* C₁₂H₈CuN₆O₇ [C2/c]: r²SCAN+rVV10 elastic shear modulus 8.1 GPa, E-modulus 21.6 GPa, Poisson's ratio 0.33, ρ_calc 1.96 g cm⁻³, bulk modulus (K) 19.5 GPa, universal elastic anisotropy index 1.7
* Cu₂Pd₆Fe₃ [C2/m]: r²SCAN ρλ along the worst axis 16.3 ×10⁻¹⁶ Ω m², degree of spin polarization of the current 73 %
* Fe4Rh2Pd3 [P-3m1]: r²SCAN ε2^inter(0.5 eV) 34, ε2^inter(0.75 eV) 23, ε2^inter(1 eV) 22, ε2^inter(1.25 eV) 27, ε2^inter(1.5 eV) 34, ε2^inter(2 eV) 26
* BiSbS3 [Pnma]: r²SCAN+rVV10 bulk modulus 34 GPa